Task: estimate the r2SCAN+U result for ZnNiVO4 (Imma).
Answer: electron m* (∥ c) 2.3 m_0, me*[010] 7.2 m_0 and me* along a 9.0 m_0

Q: What does r²SCAN give for YAlSn (Cmcm)?
A: The L* is 79, the color coordinate a* is 1, the CIELAB b* (+ yellow, − blue) is 0.00 and the chroma C* is 1.

Q: What does r2SCAN+U give for Sr2CrZrO6 (I4/m)?
A: The rigidity modulus is 98.4 GPa, the Young's modulus E is 248 GPa, the Poisson's ratio is 0.26, the ρ_calc is 5.51 g/cm³, the inverse volume compressibility is 173 GPa and the universal anisotropic index is 0.11.

Q: What does r2SCAN+rVV10 give for La8Bi3AsTe4 (R-3m)?
A: The plasma frequency ωp is 3.20 eV, the vF,rms is 5.48 ×10⁵ m/s, the interconnect figure of merit ρλ is 27.5 ×10⁻¹⁶ Ω m², the ħω_p,min is 3.18 eV, the highest plasma frequency ωp in any direction is 3.25 eV and the resistivity scaling figure of merit ρλ for the best axis is 27.0 ×10⁻¹⁶ Ω m².

Q: What does r²SCAN give for CaHfIr2Al (I-4m2)?
A: The cell volume per atom is 20 Å3/atom.

Q: What does r²SCAN give for BaPt2Si2 (C2/m)?
A: The free-carrier plasma energy without interband screening is 3.30 eV, the smallest principal Drude plasma energy ħω_p is 3.10 eV, the energy of the lowest plasmon mode is 12.55 eV, the solar absorptance of an opaque sample is 56 %, the VLT (10 nm film) is 31 % and the width of the energy range where the principal components of Re ε differ in sign is 0.00 eV.

Task: estimate the r²SCAN result for BaMg2AgAu4 (R-3m).
Answer: plasma frequency ωp 4.50 eV, vF,rms 7.65 ×10⁵ m/s, interconnect figure of merit ρλ 19.9 ×10⁻¹⁶ Ω m², ħω_p,min 2.11 eV, highest plasma frequency ωp in any direction 5.31 eV and resistivity scaling figure of merit ρλ for the best axis 14.9 ×10⁻¹⁶ Ω m²

Task: estimate the r2SCAN+rVV10 result for NbOICl2 (C2).
Answer: 4d orbital population per Nb atom (occupied states) 3.0, occupied Nb 4d band centre relative to the VBM -3.95 eV, 2p orbital population per O atom (occupied states) 4.7, occupied O 2p band centre relative to the VBM -3.85 eV, 5p orbital population per I atom (occupied states) 5.1 and occupied I 5p band centre relative to the VBM -1.49 eV

Task: estimate the r²SCAN result for Hf2PtAs (P2_1/m).
Answer: optical absorption per unit volume of a small spherical particle in water between 400 and 700 nm 12 μm²/μm³ and optical absorption per unit volume of a small spherical particle in water between 700 and 1350 nm 6.5 μm²/μm³

Task: estimate the r2SCAN+U+rVV10 result for RbAgCoBr4 (P2_1/m).
Answer: hole mass along the b-axis 0.85 m_0 and hole eff. mass (c direction) 35 m_0

Q: What does r2SCAN+rVV10 give for Rb2Hg3I8 (Cm)?
A: The nearest-neighbour bond length d(Hg–I) is 2.70 Å and the nearest-neighbour bond length d(Rb–I) is 3.69 Å.

Q: What does HSE06 give for BaGaTaO5 (C2/c)?
A: The calculated band gap is 5.0 eV.

Task: estimate the r²SCAN result for La3InGa2 (P4/mmm).
Answer: mean atoms-in-molecules (AIM) charge on La 1.20 e, mean atoms-in-molecules (AIM) charge on In -1.13 e and mean atoms-in-molecules (AIM) charge on Ga -1.23 e

Task: estimate the HSE06 result for Sr2BiGaTe5 (Cmc2_1).
Answer: calculated band gap 1.2 eV

Task: estimate the r²SCAN result for Li2SrTiS4 (I-42m).
Answer: in-plane (ab) hole effective mass 1.0 m_0 and hole eff. mass (c direction) 0.92 m_0

Q: What does r²SCAN give for PtAlIrO6 (P-31c)?
A: The 5d orbital population per Pt atom (occupied states) is 7.6, the centre of gravity of the occupied Pt 5d states with respect to the Fermi energy is -4.36 eV, the 3p orbital population per Al atom (occupied states) is 0.6, the centre of gravity of the occupied Al 3p states with respect to the Fermi energy is -5.89 eV, the 5d orbital population per Ir atom (occupied states) is 6.5 and the centre of gravity of the occupied Ir 5d states with respect to the Fermi energy is -4.30 eV.